| Compound | Space group | Case | Functional | Surface energy γ [J m-2] |
|---|---|---|---|---|
| Sn3BN3 | P63/m | (10-11) surface | r2SCAN meta-GGA | 0.42 |
| BeZnSn2As4 (beryllium zinc tin arsenide) | I-4 | (110) surface plane | r2SCAN meta-GGA | 0.74 |
| Li2Mo3Se4 (lithium molybdenum selenide) | P1 | (100) surface plane | r2SCAN meta-GGA | 0.40 |
| EuSc22HfTe12S24 | Pmm2 | (021) surface | r2SCAN+rVV10 | 0.52 |
| Li3Sr4CuAs4 (lithium strontium copper arsenide) | P63/mmc | (11-20) surface plane | r2SCAN+rVV10 | 0.92 |
| Dy2O3 (dysprosium oxide) | Pnma | (100) surface plane | r2SCAN meta-GGA | 0.96 |
| Al2MgO6Si | Cmcm | (010) surface plane | r2SCAN meta-GGA | 1.49 |
| Na3YBr6 (sodium yttrium bromide) | P21/c | (011) surface plane | r2SCAN meta-GGA | 0.19 |
| SrCu2O2 (strontium copper oxide) | Immm | (112) surface plane | r2SCAN meta-GGA | 0.44 |
| Zn2SI2 | P3m1 | (11-21) surface | r2SCAN+rVV10 | 0.19 |
| AgC2O2 | P21/c | (100) surface plane | r2SCAN+rVV10 | 0.33 |
| Li4Zn3S5 (lithium zinc sulfide) | I-4m2 | (101) surface plane | r2SCAN meta-GGA | 0.46 |